Computed values

monoclinic SnCu2MgSe2S2 (P2, No. 3), 1:1 superlattice by rSCAN (remark: doubtful: it includes the strain energy of another functional's geometry) → E_f -0.68 eV per atom
monoclinic PbSnO2 (P21/m, No. 11), 4:4 superlattice by HSE06+D3(BJ) → calculated energy band gap 0.47 eV
orthorhombic GaZr3N (Cmcm, No. 63) by SevenNet-0 (machine-learned potential) → cell volume per atom 17.3 A^3/atom
tetragonal InNi2Cu2Y (P-4m2, No. 115), 2:2 superlattice by MS-B86bl → DOS near EF (about ±0.4 eV) 0.641 states/eV per atom
tetragonal Sn2Ca2AsP (P4mm, No. 99) by DFT (PBEsol) → B0 49 GPa
NbZn2Tl (P4/mmm) by DFT (PBEsol) → reflectance at 589 nm 50.64 %, refractive index at a wavelength of 589 nm 3.903, optical extinction coefficient at a wavelength of 589 nm 2.755, refractive index at a wavelength of 193 nm 1.023, optical extinction coefficient at a wavelength of 193 nm 3.128
trigonal Mg2CaS3 (P-3m1, No. 164) by PET-OMat-S+D3(BJ) (machine-learned potential) → Hill shear modulus 50.04 GPa, aggregate Young's modulus Y (VRH) 122.9 GPa, elastic constant C11 136.6 GPa, elastic constant C12 43.68 GPa, elastic constant C13 43.84 GPa, elastic constant C33 141.9 GPa
monoclinic Ir4WV (P2/c, No. 13), 2:2 superlattice by DFT (r2SCAN) → E_f -0.33 eV per atom
hexagonal Cu2SnIn (P-6m2, No. 187), 1:1 superlattice by DFT (r2SCAN) → DOS near EF (about ±0.4 eV) 0.327 states/eV per atom
scheelite-type ZrSiO4 by DFT (PBEsol) → optical transition energy (median) 9.092 eV
orthorhombic Pd2V5Nb5 (Pmma, No. 51), 2:2 superlattice by DFT (r2SCAN) → cell volume per atom 15.6 A^3/atom
Ti3Si (Pmmn) by MS-PBEl → reflectance at 589 nm 55.00 %, refractive index at a wavelength of 589 nm 3.415, optical extinction coefficient at a wavelength of 589 nm 3.296, refractive index at a wavelength of 193 nm 1.809, optical extinction coefficient at a wavelength of 193 nm 2.253
NbIr3 (P63/mmc) by hybrid DFT (HSE06) (remark: doubtful: it includes the strain energy of another functional's geometry) → E_f -0.80 eV per atom
VCrN (P31m), 1 + 1 superlattice by DFT (r2SCAN) → density ρ 6.540 g/cc, avg. NN distance rNN 1.931 angstrom, lattice parameter along the a axis 4.819 angstrom, c-axis lattice parameter 4.430 angstrom, average distance between Cr and its 3 nearest neighbours 1.922 angstrom, average distance between V and its 3 nearest neighbours 1.981 angstrom
anatase-type SnO2 (I41/amd) by DFT (LDA) → calculated energy band gap 1.86 eV; vs experimental value: SnO2 (tetragonal, P42/mnm): band gap = 3.6 eV
TiNiGeSi (Pm) by DFT (r2SCAN) (remark: doubtful: it includes the strain energy of another functional's geometry) → E_f -0.36 eV per atom
ThSi2-type USi2 by DFT (r2SCAN) → E_f -0.27 eV per atom; vs experimental value: formation enthalpy = -129.7 kJ/mol (tetragonal, 298 K)
Y2H2ClI3 (P3m1) by HSE06+D3 → hole effective mass mh* harmonically averaged over directions 1.088 mₑ
monoclinic PtIrW2 (P2/m, No. 10), 2:2 superlattice by SevenNet-0 (machine-learned potential) → E_f -0.38 eV per atom
trigonal SnAlTi6 (P-3m1, No. 164), 2:2 superlattice by WC (remark: doubtful: it includes the strain energy of another functional's geometry) → E_f -0.30 eV per atom
SnMgSi2O6, two-dimensional (2D) nanosheet, bilayer, 0° twist, Sn atop Mg by rev-vdW-DF2 (remark: doubtful) → electron affinity χ 1.58 eV
rhombohedral BiSrHg4As (R3m, No. 160), 1:1 superlattice by hybrid DFT (HSE06) (remark: doubtful: it includes the strain energy of another functional's geometry) → E_f -0.21 eV per atom
WSTe, two-dimensional (2D) nanosheet by DFT (PBEsol) → calculated energy band gap 1.23 eV
ZnSiSb2 (I-42d) by PET-OMat-S (machine-learned potential) → cell volume per atom 28.3 A^3/atom
TaMoVCrC2 (Pm), 2 + 2 superlattice by DFT (PBEsol) → cell volume per atom 11.5 A^3/atom
cubic PbSnW6 (Pm-3, No. 200), 1:1 superlattice by AM05 → B0 261 GPa
rhombohedral ZnSiO3 (R3c, No. 161) by DFT (r2SCAN) → E_f -2.30 eV per atom; vs experimental value: ZnSiO3 (phase not stated): formation enthalpy = -294.6 kcal/mol, or -2.555 eV/atom (298 K)
hexagonal CrC (P63/mmc, No. 194) by DFT (r2SCAN) → calculated energy band gap 0.00 eV
BaZnBiH (P3m1) by hybrid DFT (HSE06) → cell volume per atom 24.7 A^3/atom
D019 Ir3W by MACE-MPA-0 (machine-learned potential) → E_f -0.35 eV per atom
trigonal SnTeSe (P3m1, No. 156), 1:1 superlattice by rev-vdW-DF2 → density ρ 6.417 g/cc, average distance between Te and its 3 nearest neighbours 2.981 angstrom
LuCuSi (P63/mmc) by PBEsol+SOC → DOS near EF (about ±0.4 eV) 0.397 states/eV per atom